Computed values

Task: estimate the DFT (r2SCAN) result for a free-standing 2D crystal of ordered In0.25Ga0.75Se0.75S0.25.
Answer: ionization potential 6.14 eV

Task: estimate the vdW-DF-cx result for a free-standing 2D crystal of CdCl2 (cadmium chloride) (space group R-3m, rhombohedral) (1-layer-thick film).
Answer: ionization potential 8.03 eV

Task: estimate the HISS result for the RuSeTe(001) surface (space group P2_13, cubic) (9.2 Å slab).
Answer: ionization potential 5.64 eV

Q: What does DFT (LDA) give for the RbCaSb(100) surface (space group P4/nmm, tetragonal) (16.0 Å slab)?
A: The ionization potential is 3.07 eV.

Task: estimate the DFT (r2SCAN) result for the Ba2Sn3O8(110) surface (space group C2/m, monoclinic) (11.4 Å slab).
Answer: ionization potential 5.09 eV

Q: What does DFT (r2SCAN) give for the Cd2OTe(110) surface (space group I-42d, tetragonal) (6.1 Å slab)?
A: The ionization potential is 5.42 eV.

Q: What does DFT (PBEsol) give for the (010) surface of LaCoC2 (space group Cc) (13.5 Å film)?
A: The ionization potential is 3.00 eV.

Q: What does DFT (PBEsol) give for the Ba4As2O(100) surface (space group I4mm, tetragonal) (10.1 Å slab)?
A: The ionization potential is 2.09 eV.